DFT results

Q: What does PBE0-D3(BJ)//ωB97X-D3(BJ) give for the gas-phase dissociative ionization e⁻ + TaF5(SMe2) → TaF5⁺ + Me2S + 2 e⁻ (remark: not checked against measurements)?
A: The thermochemical threshold energy at 0 K is 14.23 eV.

Q: What does HSE06-D3(BJ)//r2SCAN+rVV10 give for the reaction N-InMe2* + NH3 + NH3 → N-InMe(NH2)* + CH4 + NH3 (co-reactant's ligand exchange; following N-H* + InMe3 → N-InMe2* + CH4; the grafted In is bonded to one N and two NH2 of the surface) on β-Si3N4(0001) surface with 6.0 NH2/nm² and 6.0 NH/nm² (surface supercell of 1.50 nm²) (remark: r2SCAN+rVV10 missed its lab check on barriers)?
A: The activation barrier (from the adsorbed state) is 1.45 eV, the transition-state energy (relative to the separated reactants) is 0.65 eV and the reverse barrier (from the adsorbed products) is 1.82 eV.

Task: estimate the optB88-vdW on rev-vdW-DF2 geometries result for an ordered monolayer of the silanetriol C4H12O3Si (O-H* + R-Si(OH)3 → O-Si(OH)2R* + H2O, R = butyl) on (101)-oriented α-cristobalite SiO2 with 4.9 × 10¹⁴ single ≡Si-OH groups per cm² (remark: this kind of calculation missed its lab check; the silanes aren't cross-linked).
Answer: packing density with the lowest energy per molecule (out of 2.45 and 4.9) 2.45 molecules/nm²

Task: estimate the transition-state theory on r2SCAN+rVV10 result for the reaction Ru(tmm)(CO)3 → Ru(tmm)(CO)2* + CO* (Ru(tmm)(CO)3 = tricarbonyl(trimethylenemethane)ruthenium) on clean (111) surface of iridium (1.02 nm² supercell, gas pressure 10 Pa) (remark: this method missed its lab check on sticking probabilities; the adsorbed molecule has a nearly broken bond).
Answer: log10 of the net rate per site in s⁻¹, ignoring competing reactions (150 °C) 4.2, log10 of the net rate per site in s⁻¹, ignoring competing reactions (250 °C) 4.2, log10 of the net rate per site in s⁻¹, ignoring competing reactions (350 °C) 4.1 and log10 of the net rate per site in s⁻¹, ignoring competing reactions (450 °C) 3.9

Task: estimate the scalar-relativistic r2SCAN result for a two-atom system of uncharged Cr and Cs in free space (putative electronic ground state).
Answer: highest occupied orbital energy (1.3 Å apart) -3.16 eV, highest occupied orbital energy (1.4 Å apart) -2.92 eV, highest occupied orbital energy (1.5 Å apart) -2.62 eV, highest occupied orbital energy (1.6 Å apart) -2.43 eV, highest occupied orbital energy (1.8 Å apart) -2.78 eV and highest occupied orbital energy (2 Å apart) -3.11 eV

Q: What does DFT-r2SCAN give for charge-compensated La/Al co-doped polar orthorhombic Hf0.5Zr0.5O2 (Pca2_1) with La on 3.12% and Al on 3.12% of cation sites and vacancies on 1.56% of O sites (stress-free, one SQS (Hf15Zr15LaAlO63), homogeneous switching, polar layers become spacers and spacers become polar) (remark: not checked against measurements; another path to the same state is lower)?
A: The switching barrier is 56.7 meV per formula unit.

Task: estimate the DFT-HSE06 result for O2 on S's site in free-standing monolayer 1T-ZrS2 (remark: the same atoms are lower as another defect; a lower bound, as the guest's own compounds aren't counted; not checked against measurements).
Answer: formation energy when neutral (Zr-rich, with O from O2 gas) -6.04 eV and formation energy when neutral (S-rich, with O from O2 gas) -3.39 eV

Task: estimate the r2SCAN on r2SCAN+rVV10 geometries result for a C atom (bonded to 2 H, O and C) of intact adsorbed BuOH on Ru(0001), with a quarter layer of O in hcp hollows (2×2) (coverage 0.99 per nm²).
Answer: Bader charge of C (ground state) 0.43 e, Bader charge of C (with the core hole, counting its charge) -0.62 e and adsorbate's gain of Bader electrons with the core hole (which overstates the charge transfer) 0.33

Task: estimate the HSE06 ΔSCF on r2SCAN geometries result for an O atom (of a hydroxyl; neighbours In at 2.14 Å (which has 6 O), In at 2.18 Å (6 O), In at 2.22 Å (6 O); H at 1.020 Å; 1.02 Å from the defect) at interstitial H (charge -1; as a hydroxyl; nearest metals Zn at 2.4 Å, Zn at 2.6 Å, Ga at 2.7 Å, In at 2.8 Å and In at 2.8 Å) in amorphous mixed oxide of indium, gallium and zinc in the atomic proportions 4:2:3 (remark: a learned potential made the glass; metals trap two of the electrons, and in HSE06 such forms are almost never as stable as charge +1; without the cell's charged background, about 0.2 eV higher per unit of positive charge).
Answer: core-level O 1s binding-energy shift (relative to its element's mean in the defect-free film) 0.92 eV

Q: What does HSE06 ΔSCF give for an O atom (bonded to 3 Al at 1.73 to 1.89 Å; 2.7 Å from the defect's centre; 5.2 Å into the amorphous Al2O3 from the interface at the Ga face (0001) of Al0.25Ga0.75N) at an O vacancy (charge +2; 3.2 Å into the amorphous Al2O3 from the interface at the N face (000-1) of Al0.25Ga0.75N) in a stack of Al2O3 film on the Al0.25Ga0.75N(0001) substrate (remark: atoms' shifts narrowly missed their lab check; one small model of the interface; the glass has partly ordered; includes a wider rearrangement of the stack; atoms move off their sites)?
A: The core-level O 1s binding-energy shift (relative to the same atom without the defect) is 1.37 eV.

Q: What does RPBE//r2SCAN+rVV10 give for the reaction aniline → C6H6N* + H* (by C-H scission) on clean (111) surface of copper (supercell area of 0.88 nm²) (remark: r2SCAN+rVV10 missed its lab check on barriers)?
A: The activation barrier (from the adsorbed state) is 1.34 eV and the transition-state energy (relative to the separated reactants) is 1.85 eV.

Task: estimate the r2SCAN with semicore states result for a Zn atom (bonded to 4 O at 1.88 to 2.07 Å) in amorphous GaZnO_x (Ga/Zn = 2/1) (quenched, defect-free, sample ID 1) (remark: such values missed their lab check; a learned potential made the glass).
Answer: quadrupole coupling C_Q of ⁶⁷Zn -29.1 MHz

Q: What does ωB97X-D3(BJ) give for the gas-phase ligand exchange Si(CH3)4 + AlCl3 → SiCl(CH3)3 + Al(CH3)Cl2?
A: The Si-Cl distance (new bond in the first product) is 2.08 Å, the Si-Cl Mayer bond order (new bond in the first product) is 1.09, the Hirshfeld charge on the Si in the first product is 0.39 e, the Al-C distance (new bond in the second product) is 1.93 Å, the Al-C Mayer bond order (new bond in the second product) is 1.13 and the Hirshfeld charge on the Al in the second product is 0.56 e.

Task: estimate the PBE0-D3(BJ)/SMD//B3LYP-D4 result for the aqueous cleavage of the Si-O bond of Si(OH)F2-OSiH3 (a cluster model of SiO2) by acetic acid (3 further explicit waters, etchant at 1 mol/L, associative path) (remark: this method missed its lab check).
Answer: Gibbs energy barrier at 25 °C (largest rise from the reactants or any minimum reached first) 78.1 kJ/mol and log10 of the Eyring rate per bond in s⁻¹ (25 °C, 1 mol/L of etchant) -0.9

Q: What does DFT-r2SCAN give for an O atom (bonded to 1 In and 3 Zn at 1.97 to 2.18 Å) in amorphous mixed oxide of indium, gallium and zinc in the atomic proportions 2:1:3 (quenched, defect-free, sample ID 1) (remark: such values missed their lab check; a learned potential made the glass)?
A: The quadrupole coupling C_Q of ¹⁷O is -2.18 MHz and the field-gradient asymmetry η is 0.62.

Q: What does r2SCAN with half a core hole give for an O atom (neighbours Zn at 1.94 Å (which has 4 O), In at 2.01 Å (5 O), In at 2.10 Å (6 O), Zn at 2.19 Å (4 O); 2.2 Å from the defect) at an O vacancy (charge +2; the missing O was bonded to 2 In, 1 Ga and 1 Zn; nearest metals Zn at 2.1 Å, In at 2.4 Å, Ga at 2.5 Å, In at 2.7 Å and Zn at 3.3 Å) in amorphous mixed oxide of indium, gallium and zinc in the atomic proportions 3:1:1 (remark: such values missed their lab check; a learned potential made the glass; includes a lasting rearrangement of the glass)?
A: The shift of the onset of the O K-edge absorption (relative to the same atom without the defect) is 0.19 eV and the shift of the centroid of the O K-edge absorption (relative to the same atom without the defect) is -0.01 eV.

Task: estimate the DFT-PBEsol result for the Sn impurity on the (110) surface of Mo in Im-3m, No. 229 (Sn adsorbed on the terrace of unreconstructed stepped (5 4 -1), with 11.5 Å terraces and step edges parallel to [1-11], one adatom every 8.1 Å along the step direction) (remark: converged only to about 0.04 eV).
Answer: change in the work function from the clean surface's -0.01 eV

Q: What does r2SCAN+rVV10 give for bare α-Al2O3(1-102) (remark: a thin slab's edges, which may be those of its other face)?
A: The valence band maximum relative to the vacuum level is -6.55 eV and the conduction band minimum relative to the vacuum level is -1.76 eV.

Task: estimate the CCSD(T)//ωB97X-D3(BJ) result for the gas-phase abstraction RhCl(PF3)2 + H → Rh(PF3)2 + HCl (remark: the same calculation in ωB97M-V missed its lab check on transition metals' reaction enthalpies).
Answer: reaction enthalpy at 298 K -63.3 kJ/mol

Q: What does HSE06 on r2SCAN geometries give for an In atom (bonded to 5 O; 3.90 Å from the defect) at interstitial H (charge +1; as a hydroxyl; nearest metals Zn at 2.5 Å, Zn at 2.6 Å, In at 2.7 Å, In at 2.8 Å and Ga at 2.9 Å) in amorphous In-Ga-Zn oxide (In:Ga:Zn = 1:1:2) (remark: such values missed their lab check, which had only other elements; a learned potential made the glass; includes a lasting rearrangement of the glass)?
A: The quadrupole coupling C_Q of ¹¹⁵In is 258 MHz.

Task: estimate the one-shot HSE06 on r2SCAN+rVV10 orbitals and geometries result for a free-standing (001) film of 6 cation layers cut from polar orthorhombic (Pca21) HfO2 (polar axis c, 1×2 cell, with 2 × (OH⁻ added on the positive face and H⁺ added on the negative face), doped with 1 Ce for Hf per 52 Å² cell, dopants in the outermost cation layer at the polarization's negative face) (remark: not checked against measurements; sensitive to the arrangement of H; the k-mesh can miss a band edge).
Answer: ionisation energy (polarization's positive face) 7.59 eV, ionisation energy (polarization's negative face) 7.05 eV, electron affinity (polarization's positive face) 2.91 eV, electron affinity (polarization's negative face) 2.37 eV and calculated band gap (counting any surface states) 4.68 eV

Q: What does LAK on r2SCAN geometries give for an O atom (bonded to 2 Ga and 1 Zn; 3.10 Å from the defect) at an O vacancy holding one H (charge +1; as H on metal; the missing O was bonded to 3 In and 1 Ga; nearest metals Ga at 1.9 Å, In at 2.5 Å, In at 2.5 Å, In at 2.6 Å and Ga at 3.3 Å) in a-InGaZnO4 (low density, 5.53 g/cc) (remark: such values missed their lab check; a learned potential made the glass)?
A: The quadrupole coupling C_Q of ¹⁷O is 5.29 MHz.

Q: What does RPBE-D3//r2SCAN+rVV10 give for AlMe2(OiPr) adsorbed on bare monoclinic ZrO2(-111) (associative (non-dissociative) adsorption at 0.75 nm⁻²) (remark: not checked against measurements; counts from the monomer, though the vapour can be largely dimers)?
A: The adsorption energy (negative if bound) is -2.79 eV.

Q: What does DFT-HSE06 give for niobium at an interstitial site in diamond cubic Si (charge +2, spin 3/2, about Td symmetry, nucleus: Si with 4 Si at 2.35 to 2.44 Å and 1 Nb at 2.79 Å, 2.79 Å from the atom with the most spin, mean of 6 alike) (remark: sensitive to the k-mesh; the isotropic part lacks core polarization)?
A: The principal ²⁹Si hyperfine value (smallest in size) is 2.73 MHz, the principal ²⁹Si hyperfine value (middle in size) is 3.44 MHz and the principal ²⁹Si hyperfine value (largest in size) is -11.2 MHz.

Q: What does LAK on r2SCAN geometries give for an O atom (bonded to 4 In; 3.91 Å from the defect) at interstitial H (charge -1; as a hydroxyl; nearest metals In at 2.3 Å, In at 2.4 Å, In at 2.4 Å, In at 2.8 Å and In at 2.9 Å) in amorphous In-Ga-Zn oxide (In:Ga:Zn = 3:1:2) (remark: such values missed their lab check; a learned potential made the glass; it may ionize in a larger cell; metals trap two of the electrons, and in HSE06 such forms are almost never as stable as charge +1)?
A: The quadrupole coupling C_Q of ¹⁷O is 2.16 MHz.

Task: estimate the r2SCAN-D4//ωB97X-D3(BJ) result for the gas-phase dissociative ionization e⁻ + PbCl → Pb⁺ + Cl + 2 e⁻ (remark: not checked against measurements).
Answer: thermochemical threshold energy at 0 K 10.47 eV

Task: estimate the r2SCAN ΔSCF result for Si on Hf's site next to Si on Hf's site in monoclinic HfO2 in P21/c (charge 0, atom: Si with 4 O at 1.65 to 1.72 Å, part of the defect) (remark: such values missed their lab check; the frozen core may make Si's shifts 10 to 20% too large).
Answer: core-level Si 2p binding-energy shift (relative to Si on Hf's site at charge 0) -0.16 eV, initial-state part of the Si 2p shift (relative to Si on Hf's site at charge 0) -0.20 eV and final-state (screening) part of the Si 2p shift (relative to Si on Hf's site at charge 0) 0.04 eV

Task: estimate the RPBE result for a single Mo adatom on bare WC(0001), ending in W (unreacted with the surface) (remark: the same calculation in r2SCAN+rVV10 missed its lab check).
Answer: binding energy against the free atom (positive if bound) 4.38 eV

Q: What does HSE06 ΔSCF on r2SCAN geometries give for the O atom (of those within 4 Å) whose 1s level changes most at an O vacancy (charge +2) in amorphous In-Ga oxide (In:Ga = 1:1) (remark: not checked against measurements; a learned potential made the glass; some sites include a lasting rearrangement of the glass)?
A: The scatter (1σ) of the core-level O 1s binding-energy shift (over 16 sites) is 0.59 eV.

Q: What does PBEsol ΔSCF on r2SCAN geometries give for the vacancy–hydrogen complex (Vac_{O}–H_{i}) in bixbyite Y2O3 (charge -1, atom: O with 4 Y at 2.21 to 2.29 Å, 2.5 Å from the defect) (remark: such values missed their lab check)?
A: The core-level O 1s binding-energy shift (relative to the perfect crystal) is -0.34 eV.

Q: What does ωB97X-D3(BJ) give for an intermediate of the gas-phase abstraction MoO2Br2 + SiH3 → MoO2Br + SiH3Br (doublet, with both the old and the new bonds, off the path)?
A: The entropy at 298 K and 1 bar relative to the separated reactants is -138.2 J/(mol K), the total Hirshfeld charge on the first reactant's atoms is -0.20 e and the net spin population on the first reactant's atoms is 0.97.

Task: estimate the optB88-vdW//rev-vdW-DF2 result for Si-terminated hexagonal MoSi2(10-11) with adsorbed Si2H6 (remark: the same calculation in rev-vdW-DF2 missed its lab check on binding energies).
Answer: harmonic free energy of adsorption at 10 Pa (200 °C) 0.60 eV, harmonic free energy of adsorption at 10 Pa (300 °C) 0.81 eV and harmonic free energy of adsorption at 10 Pa (400 °C) 1.01 eV